Computed values

formula, system, functional, remark, result
clean Pt(111) single-crystal surface, "ordered monolayer of the alkyne C20H38 (R-C≡CH → RCC* + ½ H2, R = octadecyl)", BEEF-vdW on rev-vdW-DF2 geometries, "this kind of calculation missed its lab check; at one density or more, includes a rearrangement of the surface", "packing density with the lowest energy per molecule among 3.75, 4.28 and 5 3.75 molecules/nm²"
clean wurtzite ZnO(101̄0), "ordered monolayer of the phosphonic acid C6H6F9O3P (R-PO(OH)2 → RPO3H* + H*, R = 1H,1H,2H,2H-perfluorohexyl, H* on a surface anion)", optB88-vdW on rev-vdW-DF2 geometries, this kind of calculation missed its lab check, "packing density with the lowest energy per molecule among 1.99, 2.39 and 2.98 2.98 molecules/nm²"